Computed values

r2SCAN+rVV10 run on α-cristobalite SiO2(101) slab bearing 4.9 single silanols (≡Si-OH) per square nanometer of surface, band of the Si-O stretch of OH bonded to Si (mixed with the motion of the slab's own bonds; 2 modes per cell) at the reacting site before the step O-HfBr3* + H → O-HfBr2* + HBr (earlier: HfBr4 binds at O-H and loses Br as HBr), cell area 1.6 nm² finished: ⟨d⟩ of the stretching bonds = 1.627 Å, Cartesian interatomic force constant along the bond = 26.4 eV/Å², relative contribution of the named vibration to the band = 70 %
r2SCAN+rVV10 run on hydroxylated (-111) face of monoclinic-phase HfO2 with singly coordinated OH at 2.3 nm⁻² and bridging OH at 2.3 nm⁻², band of the O-H stretch of OH bonded to two Hf (one mode per cell) at the reacting site before the step O-MoF5* + H2O → O-MoF4(OH)* + HF (earlier: MoF6 binds at O-H and loses F as HF), cell area 1.3 nm² (remark: such values missed their lab check in r2SCAN+rVV10; other bonds also changed, which the equation doesn't show) finished: harmonic wavenumber = 3830 1/cm, Morse-corrected vibrational frequency = 3644 1/cm, harmonic frequency with H replaced by D = 2789 1/cm